DFT results

Within PBEsol ΔSCF on r²SCAN+rVV10 geometries, an O atom (in C5H7HfO2; bonded to H and Hf; accepting an H bond from O, donating an H bond to O; one of 2 alike) of the adsorbed product of the step O-Hf(C5H5)(NMe2)(OH)* + H2O → O-Hf(C5H5)(OH)2* + HNMe2 (earlier: HfCp(NMe2)3 binds at O-H and loses NMe2 as HNMe2, then H2O replaces the grafted group's NMe2 with OH, releasing HNMe2) on α-cristobalite SiO₂(101) slab with single (Q3) silanols at a coverage of 4.9 nm⁻² (adsorbed at an areal density of 0.61/nm²) (remark: not checked against measurements; the product may have lower forms) is found to have a XPS chemical shift of O 1s vs. O bonded to 2 H in H₂O(g) of -2.52 eV. Within r²SCAN ΔSCF, an Ag_Hf center in monoclinic HfO₂ (charge -1, atom: O with 1 Ag at 1.96 Å and 2 Hf at 2.03 to 2.16 Å, 2.0 Å from the defect) (remark: such values missed their lab check) is found to have an oxygen 1s core-electron binding energy minus its value at the same site in the defect-free lattice of -0.27 eV, an O 1s XPS chemical shift vs. the mean of all oxygen sites in the defect-free crystal of -0.52 eV, an O 1s initial-state CLS vs. the equivalent site in defect-free bulk of 0.38 eV and a ΔEB(O 1s) due to final-state effects (vs. the same site in the pristine host) of -0.65 eV. Within PBEsol ΔSCF on HSE06 geometries, an O atom (bonded to 2 Si at 1.61 to 1.64 Å with an angle of 148°; 2.6 Å from the defect's centre; 0.4 Å into the amorphous SiO2 from the interface) at interstitial H (charge +1; 0.2 Å into the Si from the interface) in a stack of model 2 of the SiO₂/Si(001) interface (remark: atoms' shifts narrowly missed their lab check; one small model of the interface; includes a wider rearrangement of the stack; atoms move off their sites) is found to have an O 1s CLS vs. the same atom with the defect absent of 0.90 eV, an O 1s ΔBE, initial-state part (with defect minus without, same atom) of 0.77 eV and a final-state contribution to the O 1s core-level shift relative to the same atom without the defect of 0.13 eV. A hydroxyl's O at an O vacancy holding two H (charge +2) in a-Ga₂O₃ was studied in r²SCAN ΔSCF (remark: a learned potential made the glass; without the cell's charged background, about 0.2 eV higher per unit of positive charge), where its mean O 1s core-level binding-energy shift over 4 sites (relative to the O mean in the defect-free film) equals 1.27 eV, its O 1s chemical shift with respect to the average O 1s binding energy in the defect-free film, lowest of 4 sites equals 1.09 eV and its ΔBE(O 1s) relative to the O mean in the defect-free film (max of 4 sites) equals 1.60 eV. Within r²SCAN ΔSCF, an O atom (bonded to 2 Hf at 2.03 to 2.16 Å and 2 W at 2.17 Å; 1.6 Å into the amorphous HfO2 from the electrode's outer plane) in a stack of W(110)/amorphous HfO₂/W(110) stack (remark: atoms' shifts narrowly missed their lab check; one small model of the interface; the stack has a lower, rebuilt form; the shift's zero is unsure by a few tenths of an eV) is found to have an oxygen 1s binding energy minus its average over the amorphous HfO₂ region 3 to 5.5 Å away from the metal of 0.13 eV. Hᵢ–Oᵢ in Ge-I (at the measured lattice, charge +1, atom: O with 1 H at 0.98 Å and 2 Ge at 1.91 Å, part of the defect) was studied in HSE06 ΔSCF on r²SCAN geometries (remark: such values missed their lab check; one k-point can split like atoms by about 0.3 eV), where its O 1s XPS chemical shift vs. interstitial O (q = 0) equals 2.92 eV. An O atom (bonded to 1 Sn at 2.06 Å, 1 Zn at 2.22 Å and 2 In at 2.25 to 2.40 Å; bonded to the added Sn; 4.5 Å into the amorphous In3GaZn2O8 from the interface) at Sn on In's site with added H (charge +2; 4.4 Å into the amorphous In3GaZn2O8 from the interface) in a stack of amorphous In₃GaZn₂O₈ capped with amorphous HfO₂ was studied in HSE06 ΔSCF (remark: atoms' shifts narrowly missed their lab check; one small model of the interface), where its ΔEB(O 1s) referenced to the average line position inside the a-In₃GaZn₂O₈ layer without the defect equals 0.61 eV. An O atom (neighbours Ga at 1.87 Å (which has 4 O), In at 2.02 Å (4 O), Zn at 2.17 Å (4 O); 1.84 Å from the defect) at an O vacancy (charge +2; the missing O was bonded to 1 In, 2 Ga and 1 Zn; nearest metals Ga at 1.9 Å, Ga at 2.0 Å, Zn at 2.1 Å, In at 2.5 Å and Zn at 3.7 Å) in amorphous InGaZnO4 of low density (5.24 g/cm³) was studied in HSE06 ΔSCF on r²SCAN geometries (remark: not checked against measurements; a learned potential made the glass; includes a lasting rearrangement of the glass; without the cell's charged background, about 0.2 eV higher per unit of positive charge), where its core-electron binding energy shift ΔCEBE of O 1s from the O mean in the defect-free film equals -0.08 eV. An O atom (bonded to 1 H at 0.98 Å, 1 Al at 1.92 Å and 1 Zn at 2.07 Å; bonded to the added H; 0.1 Å into the amorphous InGaZn4O7 from the interface) at C on O's site with added H (charge +4; spin moment 1 μB; 1.6 Å into the amorphous InGaZn4O7 from the interface) in a stack of amorphous InGaZn₄O₇ capped with amorphous Al₂O₃ was studied in PBEsol ΔSCF on HSE06 geometries (remark: atoms' shifts narrowly missed their lab check; one small model of the interface; the mean of any spin-split line; includes a wider rearrangement of the stack; a lower structure may be missing), where its O 1s CLS vs. the same atom with the defect absent equals 1.95 eV. An O atom (of a hydroxyl; neighbours Zn at 2.09 Å (which has 4 O), In at 2.32 Å (6 O), In at 2.39 Å (5 O); H at 0.968 Å; 0.97 Å from the defect) at interstitial H (charge +1; as a hydroxyl; nearest metals Zn at 2.6 Å, In at 2.7 Å, In at 2.7 Å, In at 2.9 Å and Zn at 2.9 Å) in amorphous In-Ga-Zn oxide (In:Ga:Zn = 5:1:6) was studied in LAK ΔSCF on r²SCAN geometries (remark: a learned potential made the glass; without the cell's charged background, about 0.2 eV higher per unit of positive charge), where its core-electron binding energy shift ΔCEBE of O 1s from the O mean in the defect-free film equals 2.13 eV. An O atom (bonded to 1 H at 0.98 Å, 1 Zn at 1.95 Å and 1 In at 2.16 Å; bonded to the added H; 4.1 Å into the amorphous In3GaZn2O8 from the interface) at an O vacancy with added 2 H (charge +2; 6.0 Å into the amorphous In3GaZn2O8 from the interface) in a stack of amorphous In₃GaZn₂O₈ capped with amorphous Al₂O₃ was studied in r²SCAN ΔSCF on HSE06 geometries (remark: atoms' shifts narrowly missed their lab check; one small model of the interface; includes a wider rearrangement of the stack; the passivant doesn't stay bonded at the defect), where its O 1s CLS vs. the same atom with the defect absent equals 2.33 eV. The O atom (of those within 4 Å) whose 1s level changes most at an O vacancy (charge 0) in amorphous In-Ga-Zn oxide (In:Ga:Zn = 2:1:1) was studied in HSE06 ΔSCF on r²SCAN geometries (remark: not checked against measurements; a learned potential made the glass; some sites may ionize in a larger cell; some sites include a lasting rearrangement of the glass), where its average O 1s BE shift for the 4 sites with 2 In and 1 Zn nearest neighbors (vs. the O mean in the defect-free film) equals -0.51 eV. Within PBEsol ΔSCF on HSE06 geometries, an O atom (bonded to 1 C at 1.47 Å and 1 Si at 1.65 Å with an angle of 117°; 0.6 Å into the amorphous SiO2 from the interface) in a stack of SiO2 on 4H-SiC(11-20) (remark: atoms' shifts narrowly missed their lab check; one small model of the interface) is found to have an O 1s chemical shift from the average binding energy in the bulk-like region of the amorphous SiO₂ of -0.77 eV, an initial-state O 1s core-level shift with respect to the average line position inside the a-SiO₂ of 0.40 eV and a final-state (relaxation) component of the O 1s chemical shift referenced to the mean peak position inside the amorphous SiO₂ of -1.17 eV. Within PBEsol ΔSCF on r²SCAN geometries, Ge_Al–V_Al in alpha-Al₂O₃ (charge -2, atom: O with 3 Al at 1.76 to 1.84 Å, 2.1 Å from the defect) (remark: such values missed their lab check) is found to have an O 1s XPS chemical shift relative to the defect-free host of -1.63 eV. Within r²SCAN ΔSCF on HSE06 geometries, an O atom (bonded to 2 Si at 1.68 Å with an angle of 145°; 3.7 Å from the defect's centre; 2.7 Å into the amorphous Si4O5N2 from the interface) at interstitial H (charge +1; 4.9 Å into the amorphous Si4O5N2 from the interface) in a stack of Si(001)–Si₄O₅N₂ interface (remark: atoms' shifts narrowly missed their lab check; one small model of the interface) is found to have a ΔEB(O 1s) referenced to the average line position inside the a-Si₄O₅N₂ layer without the defect of 0.63 eV. An O atom (neighbours Ga at 1.94 Å (which has 4 O), Zn at 2.05 Å (4 O), Zn at 2.09 Å (5 O), Zn at 2.10 Å (5 O)) in Ga-Zn-O in the amorphous phase (Ga:Zn at. ratio 1:1) (pristine, quenched model 1) was studied in LAK ΔSCF on r²SCAN geometries (remark: not checked against measurements; a learned potential made the glass), where its core-electron binding energy shift ΔCEBE of O 1s from the O mean in the defect-free film equals -0.13 eV.